Computed values

- ScRhSb2 (P-3m1), 121Sb Mössbauer spectrum: r2SCAN isomer shift against InSb (Sb) 1.07 mm/s, quadrupole coupling (Sb) -3.06 mm/s, field gradient Vzz (Sb) 6.97 ×10²¹ V/m², field gradient's asymmetry (Sb) 0.00